* Pd_Mo in a-MoN, mean over sites: RPBE on r²SCAN geometries (remark: not checked against measurements; a learned potential made the glass; sites were chosen for an easy hop of the host's atom) Em into a neighbouring V_Mo 0.35 eV